Simulation summary

| Compound | Space group | Case | Functional | Remark | Result |
|---|---|---|---|---|---|
| GaAl4As5 | Cm | - | r2SCAN meta-GGA | - | volume 22.9 Å³ per atom |
| LuPt2Al3 | P6/mmm | - | PET-OMAD-S (machine-learned potential) | - | formation energy -0.90 eV per atom |
| LuYO3 | P21/m | - | r2SCAN meta-GGA | - | lowest optical phonon at the zone centre (negative if imaginary) 106.6 cm⁻¹; mean electronic relative permittivity 3.560; long-wavelength refractive index (mean over directions) 1.887 |
| CaAu2 | Imma | - | HSE06 hybrid DFT | without LO-TO splitting | highest zone-center phonon 199 cm⁻¹ |
| Cs2NaLiZn2Se4 | C222 | - | LC-ωPBE | - | elastic Debye temperature 215.5 K |
| MgO | P42/mnm | - | DFT-LDA | - | highest zone-centre vibration of the computed cell 624.6 cm⁻¹ |
| CuAl2-type Ta2Ni | I4/mcm | - | GGA-PBEsol | - | density of states within about 0.2 eV of the Fermi level 0.988 states/eV per atom |
| AgScSnO4 | I-4 | - | GGA-PBEsol | without LO-TO splitting | highest zone-center phonon 729 cm⁻¹ |
| InGa2Zn | R-3m | constrained to the InGa2Al lattice | HSE06 hybrid DFT | - | calculated band gap 0.00 eV |
| Ba2TiTaO6 | P4/mmm | - | r2SCAN meta-GGA | - | density of states within about 0.2 eV of the Fermi level 0.237 states/eV per atom |
| Zr4Si3GeTe2Se2 | Fmm2 | - | MACE-MPA-0 (machine-learned potential) | doubtful: it relaxed to a cell whose proportions differ from the given one's by over 8% | volume 20.0 Å³ per atom |
| LiBaAs | P-6m2 | - | GGA-PBEsol | - | elastic constant C33 80.58 GPa; elastic constant C44 18.23 GPa; Poisson's ratio (Hill average) 0.232; longitudinal speed of sound in a polycrystal 3.892 km/s; transverse speed of sound in a polycrystal 2.300 km/s; elastic Debye temperature 255.5 K |